DFT results

Task: estimate the DFT-PBEsol result for a neutral Ge monovacancy (next to 1 Si and 3 Sn) in trigonal ordered Sn0.25Si0.25Ge0.5 [P3m1, trigonal] (supercell size: 32 atoms).
Answer: density of states within about 0.4 eV of the Fermi level 0.237 states/eV per atom